Computed values

Formula & Symmetry & System & Theory & Remark & Result \\
\hline
amorphous Si3N4 film surface with NH2 and NH site densities of 4.3 and 4.3 nm⁻², respectively & - & MoCl5 adsorbed on a full inhibitor layer of methanesulfonic acid (bound by MeSO3H + NH2* → CH3SO3* + NH3; 3.4 per nm²), 1.16 nm² slab cell, gas phase at 10 Pa & transition-state theory on HSE06-D3(BJ)//r²SCAN+rVV10 & not checked against measurements; one patch of a glass that a learned potential made; the slab has a lower form; with estimated vibrations & log10 of the equilibrium site occupancy (fraction of sites) by the intact molecule at 400 °C, neglecting reactions -8.7 \\
hydroxylated α-Al2O3(0001) (15.3 bridging OH/nm²) & - & surface O atom (bonded to H and Al, and to Nb of the adsorbate; donating 2 H bonds to O; 0.4 Å above the adsorbate-free surface's top heavy atom) beside intact adsorbed NbF5, at a coverage of 0.73/nm² & PBEsol ΔSCF on r²SCAN+rVV10 geometries & its lab check passed, but had no case like this; a bond of the surface opens & O 1s BE (vs. E_vac of the adsorbate-free surface, one-point calibration to experiment) 536.32 eV; O 1s chemical shift referenced to the substrate's own O 1s line 1.98 eV \\
gas-phase dissociative electron attachment e⁻ + nPrNH2 → nPr + NH2⁻ & - & parent molecule: propylamine & PBE0-D3(BJ)//ωB97X-D3(BJ) & not checked against measurements & thermochemical onset at 0 K 2.96 eV \\
Ni_6 supported on the 0.25 ML (2×2) phase of hcp-bound O on Ru(0001) & - & - & r²SCAN+rVV10 & the slab's magnetism may be an artefact; this method missed its lab check; reactions weren't searched for, so a lower one may exist & energy difference E(surface bonds broken) − E(lowest intact form) -0.83 eV \\
H atom transfer from adsorbed CH3CH2C to the Si-terminated C54-TiSi2(111) surface, leaving CH3CHC* & - & - & optB88-vdW//rev-vdW-DF2 & not checked against measurements & reaction energy at infinite separation of the adsorbed species 0.11 eV \\
formation of Ga(CH2)(CH3)2 and H2 from Ga(CH3)3 and a free H atom via gas-phase abstraction & - & - & transition-state theory with Eckart tunneling on ωB97M-V//ωB97X-D3(BJ) & - & log10 of the per-collision reaction probability at 100 °C in the high-pressure limit -6.0; log10 of the per-collision reaction probability at 200 °C in the high-pressure limit -5.2; log10 of the per-collision reaction probability at 300 °C in the high-pressure limit -4.6; log10 of the per-collision reaction probability at 400 °C in the high-pressure limit -4.2 \\
diamond cubic elemental silicon & - & aluminum on a lattice site complexed with aluminum on a lattice site, charge -1, spin 1/2, about D3d symmetry, nucleus: Al with 3 Si at 2.40 to 2.41 Å and 1 Al at 2.64 Å, part of the defect and with the most spin, mean of 2 alike & r²SCAN on HSE06 geometries & - & e²qQ/h of ²⁷Al 10.9 MHz; net unpaired spin inside the atomic Voronoi polyhedron 0.270 electrons \\
OH adsorbed on bare NiAl(110) & - & coverage 1.08 per nm², intact & r²SCAN+rVV10 & a lower site may have been missed & shortest O(adsorbate)-Ni(surface) bond length 2.19 Å; shortest O(adsorbate)-Al(surface) bond length 1.94 Å; largest Δr(O–H) upon adsorption -0.007 Å \\
Nb12O29 & #12 & - & optB88-vdW//rev-vdW-DF2 & not checked against measurements; has imaginary modes; open d shells are described poorly without a U & harmonic-phonon reaction enthalpy for formation from solid Nb and O2 gas (298 K, 1 bar) -2.877 eV per atom \\
gas-phase dissociative electron attachment e⁻ + SeMe(CF3) → SeMe + CF3⁻ & - & - & ωB97M-V//ωB97X-D3(BJ) & not checked against measurements & thermochemical onset at 0 K 0.95 eV \\
GaN & P63mc & interstitial F at the threading edge (a-type) dislocation, Burgers vector 1/3⟨11-20⟩, line along [0001], glide plane (1-100), core structure: 5/7 ring, one defect per 10.4 Å of line & DFT-r2SCAN & - & nearest-neighbour distance of F in the bulk, charge state -1 1.97 Å; Löwdin partial charge of F in the bulk for the -1 charge state -0.44 e \\
atomic F adsorbate/Mo(321) system & - & - & optB88-vdW//rev-vdW-DF2 & the same calculation in rev-vdW-DF2 missed its lab check on binding energies & harmonic Gibbs free energy of adsorption at 10 Pa and 200 °C -4.77 eV; harmonic Gibbs free energy of adsorption at 10 Pa and 300 °C -4.56 eV; harmonic Gibbs free energy of adsorption at 10 Pa and 400 °C -4.35 eV \\
gaseous Ru(dmpd)⁻ & - & triplet, anion of: (2,4-dimethylpentadienyl)ruthenium & B2GP-PLYP-D3(BJ)//ωB97X-D3(BJ) & - & electronic energy of the quintet relative to the triplet 0.64 eV \\
Al2O3 on In0.5Ga0.5As(001) (cation-term.) & - & Al atom (bonded to 5 O at 1.74 to 2.13 Å; 3.5 Å from the defect's centre; 5.2 Å into the amorphous Al2O3 from the interface) at an O vacancy (charge +2; 5.8 Å into the amorphous Al2O3 from the interface) in a stack & HSE06 ΔSCF & atoms' shifts narrowly missed their lab check; one small model of the interface; the alloy is an ordered stand-in; atoms move off their sites; the frozen core made Al's shifts 12% off in test molecules & Al 2p core-level shift with respect to the mean binding energy in the interior of a-Al2O3 without the defect 0.51 eV \\
dissociative electron ionisation of isolated SiCl3(OH) (products: SiCl3, OH⁺, 2 e⁻) & - & - & ωB97M-V//ωB97X-D3(BJ) & not checked against measurements & thermochemical onset at 0 K 18.53 eV \\
unmodified copper (100) & - & ordered monolayer of the thiol C8H18S (R-SH → RS* + ½ H2, R = octyl), 4.51 × 10¹⁴ molecules/cm², 2 per cell & optB88-vdW on rev-vdW-DF2 geometries & not checked against measurements; noisy by about 0.05 eV & bare-surface work function Φ_0 4.83 eV \\
amorphous HfO2 with 6.7 OH per nm² & - & reaction [C6H6N]* + HfI4 → I* + [C6H6N]HfI3 at a full inhibitor layer of aniline (bound by aniline + OH* → C6H6N* + H2O; 4.2 per nm²), less one molecule per cell,, 1.19 nm² cell & ωB97M-V//r²SCAN+rVV10 & not checked against measurements; from a constrained structure, not a true saddle; one patch of a glass that a learned potential made; the constraint may raise the top & energy of the transition state with respect to the separated reactants -0.28 eV; E_a from the adsorbed state 0.63 eV \\
zinc-blende SiGe & #216 & substitutional cobalt impurity at the silicon site, ordered alloy, ground-state structure in each charge state & DFT-HSE06 & not checked against measurements & Ω_rel at q = 0 -0.1 Å3; minimum dE_f/dε over defect orientations for biaxial tensile strain in the (001) plane, charge state 0 -41 meV/%; biaxial strain coefficient of the defect formation energy ((001) plane, tensile positive), highest value over all orientations, charge state 0 85 meV/%; strain derivative of the defect formation energy for uniaxial stress along [110] (tensile strain positive), charge state 0, minimum over defect orientations -20 meV/%; maximum ∂E_form/∂ε over orientations, uniaxial tension along [110] with lateral relaxation, charge state 0 41 meV/% \\
(110)-oriented TiO2/GeO2 superlattice in the rutile structure & - & 1 and 1 cation planes in turn, stress-free, space group Pmmm, the ideal rutile cell's axes a ≤ b, single domain at 0 K and fixed strain & DFT (LDA) & the same calculation in r2SCAN+rVV10 missed its lab check; functionals disagree on whether it's polar; undoped rutile TiO2 comes out much too soft & avg. static dielectric constant κ 404; out-of-plane static relative permittivity 27.5; static dielectric constant ε_0 in the a direction 37.7; static dielectric constant along b 37.7; static dielectric tensor component ε_cc 1140 \\
Ge(001)-(2×1), bare except at the reaction site & - & reaction In(CH3)2* → InCH3* + CH3* (decomposition of an adsorbed fragment; the group's CH3 moves to a surface Ge atom that is bonded to its site, and its In atom bonds to a surface Ge atom that is two bonds from its site) at neighbouring atoms of two dimers in one row (Ge-In(CH3)2 and Ge-CH3), periodic surface cell, 2.56 nm² & rev-vdW-DF2//r²SCAN+rVV10 & not checked against measurements; the surface rearranged as it relaxed & energy of reaction -0.81 eV \\
the aqueous cleavage of the Si-O bond of SiF2-O in the ring SiF2O(SiH2O)2 (a cluster model of strained SiO2) by F⁻ & - & 3 further explicit waters, etchant at 1 mol/L, associative path & LC-ωPBE-D3(BJ)/SMD//B3LYP-D4 & this method missed its lab check & Gibbs free energy of the reactant complex relative to the separated reactants at 25 °C 16.5 kJ/mol; Gibbs free energy of the first intermediate (adduct) relative to the separated reactants at 25 °C 0.6 kJ/mol; G(TS2) − ΣG(isolated reactants) for the Si–O bond-forming step at 25 °C 15.2 kJ/mol; second-intermediate free energy referenced to the free reactants (adduct, 25 °C) -0.8 kJ/mol; ΔG of TS3 vs. separated reactants (Si-O bond breaking, 3 H transfers, 25 °C) 32.0 kJ/mol; Gibbs free energy of the product complex relative to the separated reactants at 25 °C -19.3 kJ/mol \\
reaction Ir(EtCp)(CO)2(g) → Ir(s) + 19/20 cyclo[C(CHCH3)CHCHCHCH](g) + 2 CO(g) + 7/20 CH4(g) & - & - & RPBE//rev-vdW-DF2 & this method missed its lab check, putting depositions too far uphill & ΔE_rxn (electronic) 1.84 eV; reaction free energy ΔG(T = 200 °C, p_i = 1 bar for each gas) -0.01 eV; reaction free energy ΔG(T = 300 °C, p_i = 1 bar for each gas) -0.36 eV; reaction free energy ΔG(T = 400 °C, p_i = 1 bar for each gas) -0.70 eV \\
a (001) superlattice of rutile TiO2 and SnO2 & - & 2 and 2 cation planes in turn, stress-free, space group P-421m & DD-PBE0 on r²SCAN+rVV10 geometries & not checked against measurements & calculated electronic band gap 3.43 eV \\
a-HfO2/a-In2O3 interface with a nearby oxygen vacancy & - & 0.0 Å into the amorphous HfO2 from interface 1, total charge +1, reaction: H in the O vacancy → the vacancy + H on a nearby anion & HISS & one path at one site in one model; an end point may not be fully relaxed; may include a change elsewhere in the stack; more than one step, with one saddle converged; not checked against measurements & ΔE‡ (forward) 2.35 eV \\